DFT (r2SCAN) predicts that interstitial hydrogen complexed with indium-site titanium in bixbyite In<sub>2</sub>O<sub>3</sub> has an association energy (isolated defects minus complex) for Ti<sub>In</sub><sup>1+</sup> + H<sub>i</sub><sup>1+</sup> ⇌ (Ti<sub>In</sub>–H<sub>i</sub>)<sup>2+</sup> of -0.26 eV. hybrid DFT (HSE06) gives C on Ga's site next to F on N's site in wurtzite GaN (space group P63mc) an association energy (isolated defects minus complex) for C<sub>Ga</sub><sup>1+</sup> + F<sub>N</sub><sup>2+</sup> ⇌ (C<sub>Ga</sub>–F<sub>N</sub>)<sup>3+</sup> of 1.07 eV, an association energy (isolated defects minus complex) for C<sub>Ga</sub><sup>1+</sup> + F<sub>N</sub><sup>1+</sup> ⇌ (C<sub>Ga</sub>–F<sub>N</sub>)<sup>2+</sup> of 1.81 eV and an association energy (isolated defects minus complex) for C<sub>Ga</sub><sup>1+</sup> + F<sub>N</sub><sup>0</sup> + e⁻ ⇌ (C<sub>Ga</sub>–F<sub>N</sub>)<sup>0</sup> of 1.63 eV. DFT (r2SCAN) gives Si on N's site next to interstitial H in beta-Si3N4 (space group P63/m) an association energy (isolated defects minus complex) for Si<sub>N</sub><sup>1+</sup> + H<sub>i</sub><sup>1+</sup> ⇌ (Si<sub>N</sub>–H<sub>i</sub>)<sup>2+</sup> of -0.66 eV, an association energy (isolated defects minus complex) for Si<sub>N</sub><sup>1-</sup> + H<sub>i</sub><sup>1+</sup> ⇌ (Si<sub>N</sub>–H<sub>i</sub>)<sup>0</sup> of 2.31 eV and an association energy (isolated defects minus complex) for Si<sub>N</sub><sup>1-</sup> + H<sub>i</sub><sup>1-</sup> ⇌ (Si<sub>N</sub>–H<sub>i</sub>)<sup>2-</sup> of -0.06 eV. PBE0 predicts that zirconium-site lanthanum complexed with zirconium-site hafnium in monoclinic ZrO<sub>2</sub> (space group No. 14) (remark: the host may rearrange around La_Zr(+2)) has an association energy (isolated defects minus complex) for Hf<sub>Zr</sub><sup>0</sup> + La<sub>Zr</sub><sup>2+</sup> ⇌ (Hf<sub>Zr</sub>–La<sub>Zr</sub>)<sup>2+</sup> of 0.02 eV. DFT (r2SCAN) predicts that Si on Ge's site next to Si on Ge's site in rutile GeO2 (space group P42/mnm) has an association energy (isolated defects minus complex) for Si<sub>Ge</sub><sup>0</sup> + Si<sub>Ge</sub><sup>0</sup> ⇌ (Si<sub>Ge</sub>–Si<sub>Ge</sub>)<sup>0</sup> of -0.03 eV. DFT (r2SCAN) predicts that interstitial hydrogen complexed with cadmium-site gallium in zinc-blende CdTe (space group No. 216) has an association energy (isolated defects minus complex) for Ga<sub>Cd</sub><sup>1+</sup> + H<sub>i</sub><sup>1+</sup> ⇌ (Ga<sub>Cd</sub>–H<sub>i</sub>)<sup>2+</sup> of -0.33 eV and an association energy (isolated defects minus complex) for Ga<sub>Cd</sub><sup>1+</sup> + H<sub>i</sub><sup>1-</sup> ⇌ (Ga<sub>Cd</sub>–H<sub>i</sub>)<sup>0</sup> of 1.09 eV. hybrid DFT (HSE06) predicts that a missing gallium atom complexed with a zinc-on-gallium antisite in ZnGaInO<sub>4</sub> (space group No. 10) (modeled as an ordered alloy) (remark: the host may rearrange around Zn_Ga–v_Ga(0); the host may rearrange around v_Ga(0); v_Ga can rearrange into a lower defect) has an association energy (isolated defects minus complex) for Zn<sub>Ga</sub><sup>0</sup> + v<sub>Ga</sub><sup>0</sup> ⇌ (Zn<sub>Ga</sub>–v<sub>Ga</sub>)<sup>0</sup> of 1.16 eV. hybrid DFT (HSE06) gives Ga on Hf's site next to Y on Zr's site in HfZrO4 (space group Pc) (an ordered alloy) (remark: the host may rearrange around Ga_Hf–Y_Zr(+2); the host may rearrange around Ga_Hf(+1); the host may rearrange around Y_Zr(+1)) an association energy (isolated defects minus complex) for Ga<sub>Hf</sub><sup>1+</sup> + Y<sub>Zr</sub><sup>1+</sup> ⇌ (Ga<sub>Hf</sub>–Y<sub>Zr</sub>)<sup>2+</sup> of 1.19 eV.